Simulation summary

| Formula | Space group | Theory | Remark | Pugh ratio (K/G) | Longitudinal sound velocity [km/s] | Shear wave velocity [km/s] | Mean sound speed [km/s] | T_Debye [K] | Minimum lattice thermal conductivity [W/(m K)] |
|---|---|---|---|---|---|---|---|---|---|
| AuGeF6 | #2 | r2SCAN+rVV10 | - | 2.46 | 2.94 | 1.51 | 1.69 | 215 | 0.60 |
| magnesium selenide | #223 | r2SCAN+rVV10 | - | 4.26 | 4.44 | 1.88 | 2.12 | 199 | 0.45 |
| KNd(SO4)2 | #14 | r²SCAN | - | 1.62 | 4.60 | 2.68 | 2.97 | 369 | 0.97 |
| Ni2SbO3 | #2 | r2SCAN+U | - | 2.11 | 5.12 | 2.76 | 3.08 | 383 | 1.0 |
| Sr2Ni3CuGe4 | #115 | r²SCAN | metallic, and in good metals electrons carry most of the heat | 2.07 | 4.75 | 2.58 | 2.88 | 330 | 0.82 |
| ScTi2Ru | #71 | r²SCAN | metallic, and in good metals electrons carry most of the heat | 1.77 | 6.16 | 3.50 | 3.89 | 448 | 1.1 |
| C2H4O6P2Sn2 | #14 | r2SCAN+rVV10 | - | 1.16 | 3.80 | 2.41 | 2.65 | 343 | 0.91 |
| C6H7N3OS | #2 | r2SCAN+rVV10 | - | 2.15 | 4.28 | 2.29 | 2.56 | 363 | 1.1 |
| germanium monoxide | #29 | r2SCAN+rVV10 | - | 1.13 | 3.33 | 2.12 | 2.33 | 277 | 0.67 |
| La3NbO7 | Cmcm | r²SCAN | - | 1.84 | 5.96 | 3.35 | 3.72 | 450 | 1.2 |
| AgCoSe4 | #10 | r²SCAN | metallic, and in good metals electrons carry most of the heat | 1.50 | 3.80 | 2.26 | 2.50 | 271 | 0.61 |
| La2Pd4CuAl3 | #115 | r²SCAN | metallic, and in good metals electrons carry most of the heat | 5.28 | 4.23 | 1.64 | 1.86 | 206 | 0.58 |
| BaMg3Pd | Pm-3m | r²SCAN | metallic, and in good metals electrons carry most of the heat | 1.96 | 4.14 | 2.28 | 2.54 | 250 | 0.53 |
| Ti2Fe2CoRhGa2 | #115 | r²SCAN | metallic, and in good metals electrons carry most of the heat | 1.52 | 6.50 | 3.85 | 4.26 | 547 | 1.5 |
| NiPt2Zn | #123 | r²SCAN | metallic, and in good metals electrons carry most of the heat | 2.72 | 4.50 | 2.24 | 2.51 | 313 | 0.88 |
| silver tungsten sulfide | #111 | r2SCAN+rVV10 | - | 1.99 | 2.66 | 1.46 | 1.62 | 163 | 0.35 |
| Y2BiSb | #141 | r2SCAN+rVV10 | metallic, and in good metals electrons carry most of the heat | 1.62 | 4.06 | 2.37 | 2.63 | 251 | 0.50 |
| monoclinic CuF2 | P21/c | r²SCAN | - | 2.75 | 5.05 | 2.50 | 2.80 | 370 | 1.1 |
| Mg6IrGa2 | #189 | r²SCAN | metallic, and in good metals electrons carry most of the heat | 1.56 | 4.91 | 2.89 | 3.20 | 359 | 0.84 |
| ordered Hf0.5Zr4.5Sn | #123 | r²SCAN | metallic, and in good metals electrons carry most of the heat | 2.39 | 4.55 | 2.36 | 2.64 | 278 | 0.64 |
| Ca4Pt3Ag | #166 | r²SCAN | metallic, and in good metals electrons carry most of the heat | 2.30 | 3.63 | 1.91 | 2.13 | 228 | 0.53 |
| Sc6RhSn2 | #189 | r²SCAN | metallic, and in good metals electrons carry most of the heat | 2.30 | 4.98 | 2.61 | 2.92 | 308 | 0.71 |
| Y2PS | #123 | r²SCAN | metallic, and in good metals electrons carry most of the heat | 1.47 | 6.34 | 3.78 | 4.19 | 445 | 0.99 |
| C22H27Cl2NPb | #5 | r2SCAN+rVV10 | - | 2.27 | 3.35 | 1.77 | 1.97 | 273 | 0.82 |